We ran DFT (r2SCAN) on orthorhombic PdAu3In (#63) and found that its average Pd Bader charge is -0.21 e, its average Au Bader charge is -0.24 e and its average In Bader charge is 0.92 e.